DFT results

compound, space group, system, method, remark, CBM effective mass [mₑ], experimental value
CaMn2NbO6, P1, -, DFT (PBEsol), -, 2.29, -
Cu2ZnZrS4, Pmn21, -, r2SCAN meta-GGA, doubtful, 1.26, -
CdAs2S4, #166, -, HLE16, -, 0.28, -
SrAg2Te2, #15, -, HISS, -, 0.22, -
Cd2ZnC10N4O8H14Cl4, #2, -, BEEF-vdW, doubtful, 7.80, -
Cu2Tl2SiGeSe8, #5, -, DFT (PBEsol), -, 0.07, -
Al5InP2As4, #156, "+2% strain along [1-100], no Poisson relaxation", r2SCAN meta-GGA, -, 0.34, -
C10H4O2Se4, #2, -, r2SCAN+D3(BJ), doubtful: the cell isn't fully relaxed, 2.57, -
CdSnCl6, #149, -, DFT (PBEsol), -, 0.29, -
MgZnW2O8, #3, -, DFT (PBEsol), -, 1.73, -
γ-SeO2, #26, shear strain of +1.8% between the [001] and [100] directions, rev-vdW-DF2, -, 0.88, -
C8H12, #15, pressure: 4 GPa, HSE06+D3(BJ), -, 1.05, -
Pb3O4, Pbam, "+1% uniaxial strain along [100], other dimensions held", r2SCAN meta-GGA, -, 0.54, -
Cs3Tl2GaO6, #12, "(010) plane strained biaxially by +1.5%, remaining dimensions unchanged", r2SCAN meta-GGA, -, 0.30, -
ordered In0.6Sc0.4N, #12, +1% uniaxial strain parallel to [001], r2SCAN meta-GGA, -, 0.20, -
AlB4P3As2, R3m, -, SCAN+rVV10, -, 0.32, -
BaCu2O2, #141, "+2% strain along [100], no Poisson relaxation", DFT (PBEsol), -, 0.34, -
Hf2SnSSe5, #156, -, rev-vdW-DF2, -, 0.42, -
Ag3CuAl4Te8, #81, -, r2SCAN meta-GGA, -, 0.14, -
C4H12F4O2Se2Sn2, #2, pressure: 1.5 GPa, r2SCAN+D3(BJ), -, 1.31, -
Mg2YSbO6, #146, constrained to the Mg2YBiO6 lattice, rSCAN, -, 0.44, -
Zn4HgSeTe4, #1, "biaxial ε∥ = +2.4%, (001) plane", MGGAC, -, 0.14, -
Bi2Se3, P31c, +2% biaxial strain in the (10-10) plane, r2SCAN+rVV10, -, 0.27, "unstrained Bi2Se3 (trigonal, R-3m): electron mass = 0.15 m_e (density-of-states)"
wurtzite CdSe, P63mc, "+2.4% uniaxial strain along [1-100], other dimensions held", r2SCAN meta-GGA, -, 0.10, unstrained CdSe (P63mc): electron mass = 0.13 m_e (at Γ)
Li2InNiF8, Cmmm, at 9 GPa, r2SCAN meta-GGA, doubtful, 2.80, -
ordered Zr0.5Ti0.5O2, #109, pressure: 9 GPa, DFT (PBEsol), -, 1.06, -
ordered GaSe0.75S0.25, #186, +2.4% uniaxial strain parallel to [1-100], r2SCAN+D3(BJ), -, 0.17, -
Ta4Fe2NiPdSn4, #82, -, DFT (PBEsol), -, 0.82, -
ordered W0.5Mo0.5O3, #160, "(0001) plane strained biaxially by -1.5%, remaining dimensions unchanged", r2SCAN meta-GGA, -, 0.73, -
C18H12N4, P-1, at 1.5 GPa, PBEsol+D3(BJ), -, 1.02, -
KBa2O6I, #225, -, r2SCAN meta-GGA, -, 0.56, -
C6H4Br2O2S, Pc, -2% biaxial strain in the (001) plane, r2SCAN+D3(BJ), -, 1.01, -